{"formula": "gas-phase dissociative ionization e⁻ + SiH3(vinyl) → SiH2(vinyl)⁺ + H + 2 e⁻", "xc": "B2GP-PLYP-D3(BJ)//ωB97X-D3(BJ)", "remark": "not checked against measurements", "thermochemical threshold at 0 K [eV]": 10.81}
{"formula": "the gas-phase dissociative ionization e⁻ + W(CF3)Cl5 → W(CF3)Cl4 + Cl⁺ + 2 e⁻", "xc": "r2SCAN-D4//ωB97X-D3(BJ)", "remark": "not checked against measurements", "thermochemical threshold at 0 K [eV]": 15.51}
{"formula": "α-O2Te", "case": "Al_i center", "xc": "r2SCAN with HSE06 band edges", "remark": "a lower state may be missing; the host's gap may be too narrow; the carriers probably lie mostly on the host's atoms", "(3+/+) CTL above the VBM [eV]": 2.25, "(3+/+) CTL below the CBM [eV]": 1.91}
{"formula": "clean Si(111)-2×2 with adatoms", "case": "reaction H2O(g) → OH* + H* (dissociative adsorption; OH goes to the Si adatom and H to the Si rest atom) at an adatom and the nearest rest atom (bare Si and bare Si), 1.54 nm² cell", "xc": "r2SCAN+rVV10", "change in outward electric dipole moment per cell on forming the activated complex from the unreacted surface [e Å]": 0.30, "net charge on the reacting O atom from Hirshfeld population analysis of the transition state [e]": -0.18, "net charge on the reacting H atom from Hirshfeld population analysis of the transition state [e]": 0.05, "change in the cell's outward dipole (with the products adsorbed, from the surface before the step) [e Å]": 0.19}
{"formula": "amorphous SiO2 with a surface fluorine density of 4.1 nm⁻²", "case": "N atom (bonded to 2 C, and to Si of the surface) of intact adsorbed pyridine, coverage 0.69 per nm²", "xc": "r2SCAN+rVV10", "remark": "one small patch, and a learned potential made the glass; the surface is metastable, as it has a lower form", "r(N-C) [Å]": 1.34, "r(N_ads–Si_surf) [Å]": 2.09, "vertical offset Δz from the highest non-H atom of the pre-adsorption surface [Å]": 0.2}
{"formula": "gas-phase dissociation Mo(NtBu)2(NMe2)2 → Mo(NtBu)(NMe2)2 + NtBu", "xc": "B2GP-PLYP-D3(BJ)//ωB97X-D3(BJ)", "remark": "not checked against measurements; a ground state's spin is unsure", "bond strength (BDE, 0 K) [eV]": 5.29}
{"formula": "process HfF(g) + e⁻ → Hf⁺(g) + F(g) + 2e⁻", "xc": "PBE0-D3(BJ)//ωB97X-D3(BJ)", "remark": "not checked against measurements; includes a large, rough spin-orbit shift; an atom's spin-orbit lowering may be too small", "thermochemical threshold at 0 K [eV]": 13.32}
{"formula": "GaInO4Zn", "sg": "R3m", "case": "H_i center, ordered model, charge +1, no free-carrier scattering, 1e20 defects/cm³, averaged over directions", "xc": "r2SCAN + T-matrix and Boltzmann transport", "remark": "this method missed its lab check on dopants that give free carriers; the defect's scattering is probably a little low; the real, disordered material conducts heat much less well; rough, as an atom is too loosely held to be harmonic", "lattice thermal conductivity at 300 K with defect scattering from force-constant changes only (defect mass neglected) [W m-1 K-1]": 18.9}
{"formula": "hydroxylated (-111) surface of monoclinic ZrO2, with 4.5 bridging OH groups per nm²", "case": "reaction Zr(NMe2)4 → Zr(NMe2)3* + NMe2* (Zr(NMe2)4 = tetrakis(dimethylamido)zirconium) at a full inhibitor layer of acetic acid (bound by AcOH + OH* → C2H3O2* + H2O; 4.5 per nm²), less one molecule per cell,, 1.33 nm² cell", "xc": "ωB97M-V//r2SCAN+rVV10", "remark": "not checked against measurements; from a constrained structure, not a true saddle", "ΔE_TS (vs. separated reactants) [eV]": -0.56, "activation barrier from the adsorbed state [eV]": 0.66, "inhibitor-induced shift in transition-state energy (inhibited minus uninhibited surface, each at its best site) [eV]": 1.33}
{"formula": "freestanding (001)-oriented HfO2 thin film 8 cation layers thick, cut from the ferroelectric orthorhombic Pca2_1 phase", "case": "polar axis c, in-plane lattice relaxed, with areas as cut, bare, faces named by its polarization as cut", "xc": "r2SCAN+rVV10", "remark": "not checked against measurements; the film left that phase as it relaxed, and what it became depends on the search", "mean d(M–O_2c) at the P⁻ surface [Å]": 2.00, "mean Bader charge on O atoms coordinated to 2 cations on the negatively poled surface [e]": -1.26, "mean d(M–O_3c) at the P⁻ surface [Å]": 2.05, "mean Bader charge on O atoms coordinated to 3 cations on the negatively poled surface [e]": -1.29, "mean d(M–O_4c) at the P⁻ surface [Å]": 2.22, "mean Bader charge on O atoms coordinated to 4 cations on the negatively poled surface [e]": -1.37}
{"formula": "gaseous Ru(Me-amd)2", "case": "Me-amd: N,N'-dimethylacetamidinato", "xc": "PBE0-D3(BJ)", "μ [D]": 0.01, "ε_HOMO [eV]": -4.71, "theoretical HOMO-LUMO separation [eV]": 3.70, "ZPE [kJ mol⁻¹]": 688.0, "S°_298 [J/(mol K)]": 580, "harmonic wavenumber of the most intense infrared absorption [cm-1]": 1578}
{"formula": "chd adsorbed on Al-terminated γ-TiAl(110)", "case": "chd: 1,3-cyclohexadiene", "xc": "r2SCAN+rVV10//rev-vdW-DF2", "remark": "the same calculation in rev-vdW-DF2 missed its lab check; the slab's lower magnetic state isn't used", "adsorption energy E_ads (negative = bound) [eV]": -0.67, "formation energy (reference species: CH4(g), H2(g)) [eV]": 6.73}